Simulation summary

Compound & Space group & Functional & Largest atomic moment [μB] & Magnetisation [T] & Size of the spin polarisation at Fermi level [%] & Lead of parallel spins over the best other order [meV per magnetic atom] & lab value \\
\hline
tetragonal Co$_{9}$Fe & P4/m & r2SCAN & 2.94 & 2.06 & 62 & 149 & Co9Fe (Fm-3m): saturation magnetisation = 2.011 T \\